Calculated properties

When tetragonal Hf5MoRu4(1 0 1) in #123 (9.5 Å film) is calculated with PET-OMAD-S (machine-learned potential), the surface energy per unit area is 2.8 J/m².

When the (110) surface of V2Ir3Al in P4/mmm (5.9 Å film) is calculated with SevenNet-0 (machine-learned potential), the surface energy per unit area is 1.7 J/m².

We ran r2SCAN+D3(BJ)-ATM on thenardite-type Cd2SiO4(0 0 1) (8.9 Å film) (remark: doubtful: it includes the strain energy of another functional's geometry) and found that its surface energy per unit area is 1.1 J/m².

We ran PET-OMat-S (machine-learned potential) on orthorhombic Fe2Co5Si(1 0 0) in #55 (12.0 Å film) and found that its surface energy per unit area is 2.5 J/m².